First-principles data

| crystal | space group | case | theory | remark | quadrupole coupling eQVzz/h of ⁹³Nb [MHz] |
|---|---|---|---|---|---|
| monoclinic hafnium oxide | P21/c | (Nb_Hf–H_i) defect complex, charge -1, spin 1/2, about C1 symmetry, nucleus: Nb with 1 H at 1.76 Å and 7 O at 2.08 to 2.32 Å, part of the defect and with the most spin | DD-PBE0 on HSE06 geometries | not checked against measurements | -45.9 |